Computed values

Pd9AlSn2 [P-3m1] by SCAN (remark: doubtful: it includes the strain energy of another functional's geometry) => mixing energy relative to Pd3Sn and Pd3Al in the Pm-3m structure 13.21 meV atom⁻¹